DFT results

asymmetric 48.2° grain boundary (5 -7 1)/(-1 -1 1) (Σ15) in CsCl-type RuAl / LAK + Landauer transport (remark: the same calculation in r2SCAN missed its lab check on pure metals' clean boundaries; a form of nearly equal energy has another resistance) / resistance-area product: 1.58 fΩ m² / electron reflection coefficient R (mean), (5 -7 1) side incidence: 68.0 % / electron reflection coefficient R (mean), (-1 -1 1) side incidence: 68.8 % / ballistic Landauer conductance per unit area: 0.4317 ×10¹⁵ S/m²
In-Ga-Zn oxide (amorphous, 3:1:1 metal atomic ratio), Zn atom (bonded to 4 O; 3.79 Å from the defect) at an O vacancy (charge 0; the missing O was bonded to 3 In and 1 Ga; nearest metals Ga at 1.6 Å, In at 1.8 Å, In at 2.4 Å, In at 2.7 Å and In at 3.4 Å) / r2SCAN (remark: not checked against measurements; a learned potential made the glass; with the core hole its sign may differ) / initial-state contribution to the Zn 1s binding energy shift from the average over Zn atoms in the defect-free film: 0.22 eV / ΔEB(Zn 1s, initial state) with respect to the same site in the defect-free cell: 0.10 eV
V_O defect in amorphous In-Ga-Zn oxide, In/Ga/Zn = 2/1/1, 171-atom sample no. 5 / HISS + transition-state theory with r2SCAN prefactors (remark: a learned potential made the glass; not checked against measurements) / log10 of the defect diffusion coefficient in cm²/s for charge state +2 at 100 °C: -23.7 / log10 of the defect diffusion coefficient in cm²/s for charge state +2 at 200 °C: -18.9 / log10 of the defect diffusion coefficient in cm²/s for charge state +2 at 300 °C: -15.9 / log10 of the defect diffusion coefficient in cm²/s for charge state +2 at 400 °C: -13.7
amorphous WO3 slab with a surface OH density of 4.1 per nm², modeling the native oxide on tungsten, reaction Ru(EtCp)2 → C14H17Ru* + H* (by C-H scission; Ru(EtCp)2 = bis(ethylcyclopentadienyl)ruthenium), 1.46 nm² cell / rev-vdW-DF2//r2SCAN+rVV10 (remark: r2SCAN+rVV10 missed its lab check on barriers; a higher saddle may lie on the way; an unconfirmed saddle; one patch of a glass that a learned potential made) / surface reaction barrier starting from the adsorbed state: 1.56 eV / transition-state energy relative to the separated reactants: 0.59 eV
AlH(Me-amd)* on Al–Ni-terminated NiAl(110), Me-amd: N,N'-dimethylacetamidinate / rev-vdW-DF2 / Bader charge on the adsorbate (net): 0.71 e / adsorption-induced work function shift Δφ for a surface area of 0.94 nm² per adsorbate: -1.65 eV / highest harmonic wavenumber of the adsorbate: 3053 cm⁻¹
4H-SiC, vacant Si site neighboring C-site N (Va_Si–N_C), 4H polytype, charge 0, spin 3/2, on the hexagonal site of C and the quasi-cubic site of Si, about Cs symmetry, nucleus: Si with 4 C at 1.84 to 1.89 Å, 1.84 Å from the atom with the most spin, mean of 3 alike / r2SCAN on HSE06 geometries (remark: a state with opposed spins is lower; not HSE06's ground state; the isotropic part lacks core polarization) / A_iso(²⁹Si): 11.0 MHz / b(²⁹Si) (A∥ = a + 2b): 0.11 MHz
gaseous Se(OH), name: hydroxoselenium / ωB97M-V//ωB97X-D3(BJ) / Se 4p character of the excess-electron orbital in the relaxed anion: 87 % / O 2p character of the excess-electron orbital in the relaxed anion: 11 % / √⟨r²⟩ of the excess-electron orbital at the anion's equilibrium structure: 1.6 Å
cleavage of chlorine from surface-bound AlH(CH3)2Cl, with AlH(CH3)2 and Cl both staying adsorbed, on θ-CuAl2(001) terminated by aluminum / harmonic transition-state theory on rev-vdW-DF2 (remark: this method missed its lab check on barriers; an adsorbate has partly split) / log10 k_fwd (s⁻¹) at 200 °C: 10.1 / log10 k_fwd (s⁻¹) at 300 °C: 10.5 / log10 k_fwd (s⁻¹) at 400 °C: 10.8
clean Cu(111), tetrakis(dimethylamido)hafnium adsorbed on a full inhibitor layer of acetylacetone (enol) (bound by Hacac → C5H7O2* + ½ H2; 2.7 per nm²), 1.48 nm² cell / transition-state theory on r2SCAN+rVV10 (remark: not checked against measurements; includes a rearrangement of the surface; the inhibitors move aside, over an unknown barrier; with estimated vibrations) / Arrhenius activation energy for molecular desorption (250 °C): 1.06 eV / log10 of the prefactor of molecular desorption in s⁻¹ at 250 °C: 22.3 / log10 of the first-order rate constant for molecular desorption in s⁻¹ at 150 °C: 9.6 / log10 of the first-order rate constant for molecular desorption in s⁻¹ at 250 °C: 12.1
amorphous In-Ga-Zn oxide (In:Ga:Zn = 5:1:6), Zn atom (bonded to 5 O; to 4 O without the defect; 2.61 Å from the defect) at interstitial H (charge -1; as a hydroxyl; nearest metals In at 2.5 Å, In at 2.6 Å, Zn at 2.6 Å, Zn at 2.7 Å and In at 2.9 Å) / LAK on r2SCAN geometries (remark: such values missed their lab check; a learned potential made the glass; it may ionize in a larger cell; metals trap two of the electrons, and in HSE06 such forms are almost never as stable as charge +1; includes a lasting rearrangement of the glass) / nuclear quadrupole coupling constant C_Q of ⁶⁷Zn: 19.1 MHz
gaseous Zn(OtBu)2⁻, doublet, anion of: bis(tert-butoxo)zinc / ωB97X-D3(BJ) / Hirshfeld charge q(Zn): 0.15 e / least positive Hirshfeld charge on one tert-butoxo ligand: -0.59 e / most positive Hirshfeld charge on one tert-butoxo ligand: -0.56 e / Hirshfeld spin population on the Zn atom: 0.77 / lowest Hirshfeld spin population on one tert-butoxo ligand: 0.07 / highest Hirshfeld spin population on one tert-butoxo ligand: 0.16
α-Al2O3 [R-3c, no. 167], interstitial H neighboring a vacant Al site (H_i–Va_Al), charge -1, spin 1/2, about C1 symmetry, nucleus: Al with 6 O at 1.84 to 1.99 Å, 1.87 Å from the atom with the most spin / DD-PBE0 on HSE06 geometries / quadrupole coupling constant CQ(²⁷Al): -2.02 MHz / local spin population from Voronoi analysis: -0.004 electrons
In-Ga-Zn oxide (amorphous, 4:1:1 metal atomic ratio), O atom (of a hydroxyl; neighbours In at 2.17 Å (which has 5 O), In at 2.24 Å (6 O), In at 2.33 Å (6 O); H at 0.977 Å; 0.98 Å from the defect) at interstitial H (charge +1; as a hydroxyl; nearest metals In at 2.5 Å, In at 2.6 Å, In at 2.8 Å, Ga at 3.1 Å and In at 3.1 Å) / r2SCAN ΔSCF (remark: a learned potential made the glass; without the cell's charged background, about 0.2 eV higher per unit of positive charge) / O 1s BE shift vs. mean O BE of the defect-free film: 1.99 eV
a free-standing (201) film of 5 cation layers cut from antipolar orthorhombic (Pbca) HfO2, indexed on a 10.0 × 5.2 × 5.0 Å cell, bare / one-shot HSE06 on r2SCAN+rVV10 orbitals and geometries (remark: not checked against measurements; it may have no barrier to the lower form; only metastable) / surface formation energy (mean of both faces): 1.6 J/m^2 / energy difference E − Em (m: bulk monoclinic P21/c phase): 790.5 meV per cation
K2Au3 [Immm, no. 71], r2SCAN structure, axes a < b < c / r2SCAN + SOC / ρ₀λ product along a (constant mean free path approximation): 22.1 ×10⁻¹⁶ Ω m² / ρ₀λ product along b (constant mean free path approximation): 20.8 ×10⁻¹⁶ Ω m² / ρλ along the c axis at constant λ: 64.6 ×10⁻¹⁶ Ω m² / resistivity scaling figure of merit ρλ (constant-λ approximation, from orientation-averaged σ): 27.6 ×10⁻¹⁶ Ω m²
c-BN, B-site P (P_B) / G0W0 from r2SCAN + r2SCAN relaxation energies (remark: the host's gap may be too narrow; not converged with the cell's size; not checked against measurements) / (+1/0) donor level above the valence band: 4.83 eV